BiRhTe(201) surface (P213) | r2SCAN meta-GGA | γ_surf: 0.94 J/m²
NiAs-type CrSb(10-11) surface (P63/mmc) | r2SCAN meta-GGA | γ_surf: 1.11 J/m²
B2 TcV(100) surface | r2SCAN meta-GGA | γ_surf: 3.61 J/m²
Sc4TaN5 (C2/m), (31-2) surface | r2SCAN+rVV10 | γ_surf: 1.71 J/m²